First-principles data

slab of Si0.5Ge0.5(100)-(2×1) with each dimer atom capped by a single H and HCl subsequently added at an areal density of 3.3 nm⁻², recoil ejection of SiHCl from the surface, kick along the outward normal to the group SiHCl as a whole, which has 2 Si-Ge bonds to the surface and whose Si lies 3.49 Å below the highest atom, 1.22 nm² cell at 0 K / r2SCAN (remark: Bader's method divides the host's own bonds unreliably) / initial Bader charge of the Si recoil atom: 1.53 e / average Bader charge on the bonded Ge neighbours prior to recoil: -0.24 e